| formula | space group | case | method | V/N [A^3/atom] |
|---|---|---|---|---|
| SrPbGe2O6 | Fm-3m | +1.5% strain applied along the [111] axis | PBEsol | 11 |
| FeCo5Cd2 | I4/mmm | - | PBEsol | 13 |